When KIF2 [P63/mmc] (-3% biaxial strain in the (10-10) plane) is calculated with hybrid DFT (HSE06), the lowest zone-center optical phonon frequency (negative if imaginary) is -30.71 cm⁻¹.

We ran LDA+U on SrFeOsO6 [P312] (remark: doubtful) and found that its maximum local spin moment is 4.227 Bohr magnetons and its mixing energy relative to SrOs$_2$O$_6$ and SrFe$_2$O$_6$ in the P-31m structure is -152.7 meV/atom.